Simulation summary

a-InGaZnO₄ at a low density of 4.75 g/cm³, O atom (bonded to 1 In, 1 Ga and 1 Zn; to 1 Ga and 2 Zn without the defect; 3.01 Å from the defect) at interstitial H (charge -1; as H on metal; nearest metals Zn at 1.6 Å, Zn at 1.7 Å, Ga at 3.7 Å, In at 3.8 Å and Zn at 3.9 Å) by HSE06 on r²SCAN geometries (remark: such values missed their lab check; a learned potential made the glass; usually not the lowest form at this charge; includes a lasting rearrangement of the glass; the sign means little, as η is near 1) -> ¹⁷O quadrupole coupling constant (C_Q) -4.34 MHz
amorphous In-Ga-Zn-O (In:Ga:Zn = 2:2:1), O atom (bonded to 2 In and 1 Ga; 3.99 Å from the defect) at interstitial H (charge +1; as a hydroxyl; nearest metals Zn at 2.3 Å, In at 2.5 Å, Zn at 2.6 Å, In at 2.6 Å and In at 2.8 Å) by HSE06 on r²SCAN geometries (remark: such values missed their lab check; a learned potential made the glass) -> ¹⁷O quadrupole coupling constant (C_Q) 5.28 MHz
amorphous In-Ga-Zn-O (In:Ga:Zn = 2:1:1), O atom (bonded to 2 In and 1 Ga at 1.80 to 2.19 Å), non-defective cell, melt-quench realization 7 by r2SCAN (remark: such values missed their lab check; a learned potential made the glass) -> ¹⁷O quadrupole coupling constant (C_Q) 5.60 MHz, electric field gradient asymmetry parameter 0.58
amorphous In-Ga-Zn-O (In:Ga:Zn = 4:2:3), O atom (bonded to 3 Ga; 3.73 Å from the defect) at an O vacancy holding two H (charge 0; as two H on metals; the missing O was bonded to 3 In and 1 Zn; nearest metals Zn at 2.1 Å, In at 2.2 Å, In at 2.3 Å, In at 2.5 Å and Zn at 3.1 Å) by LAK on r²SCAN geometries (remark: such values missed their lab check; a learned potential made the glass) -> ¹⁷O quadrupole coupling constant (C_Q) 4.43 MHz
amorphous In-Ga-Zn-O (In:Ga:Zn = 1:1:4), O atom (bonded to 2 In, 1 Ga and 1 Zn; 3.67 Å from the defect) at an O vacancy holding one H (charge +1; as H on metal; the missing O was bonded to 1 In and 3 Zn; nearest metals Zn at 1.7 Å, Zn at 1.9 Å, In at 2.2 Å, Zn at 2.5 Å and Ga at 3.6 Å) by HSE06 on r²SCAN geometries (remark: such values missed their lab check; a learned potential made the glass) -> ¹⁷O quadrupole coupling constant (C_Q) -3.05 MHz
amorphous In-Zn mixed oxide with a molar In-to-Zn ratio of 1:2, O atom (bonded to 2 In and 3 Zn at 2.07 to 2.60 Å), non-defective cell, melt-quench realization 1 by r2SCAN (remark: such values missed their lab check; a learned potential made the glass) -> ¹⁷O quadrupole coupling constant (C_Q) -2.65 MHz, electric field gradient asymmetry parameter 0.80
amorphous In-Ga-Zn-O (In:Ga:Zn = 4:1:1), O atom (bonded to 2 In and 1 Ga; 2.85 Å from the defect) at an O vacancy holding one H (charge +1; as H on metal; the missing O was bonded to 4 In; nearest metals In at 2.0 Å, In at 2.1 Å, In at 2.2 Å, In at 2.8 Å and In at 3.7 Å) by HSE06 on r²SCAN geometries (remark: such values missed their lab check; a learned potential made the glass) -> ¹⁷O quadrupole coupling constant (C_Q) 2.79 MHz
amorphous In-Ga-Zn-O (In:Ga:Zn = 1:2:1), O atom (bonded to 2 In and 1 Ga; 3.38 Å from the defect) at interstitial H (charge -1; as a hydroxyl; nearest metals Ga at 2.5 Å, Ga at 2.6 Å, Ga at 2.9 Å, Ga at 3.0 Å and Zn at 3.2 Å) by HSE06 on r²SCAN geometries (remark: such values missed their lab check; a learned potential made the glass; metals trap two of the electrons, and in HSE06 such forms are almost never as stable as charge +1) -> ¹⁷O quadrupole coupling constant (C_Q) 5.34 MHz